## In<sub>2</sub>Ga<sub>6</sub>P<sub>6</sub>AsSb (Cm, monoclinic)
PBE+D3 results
remark: doubtful: it includes the strain energy of another functional's geometry
excess enthalpy over a mechanical mixture of Cm In<sub>8</sub>P<sub>6</sub>AsSb and Cm Ga<sub>8</sub>P<sub>6</sub>AsSb: 16.02 meV atom⁻¹